Computed values

With PBEsol, we obtain for AgCuTiF$_{8}$ [P3m1] (remark: doubtful: the cell and its end members may not have kept one structure) an energy of mixing from TiAg2F8 and TiCu2F8 in the P-3m1 structure of 14.90 meV/atom.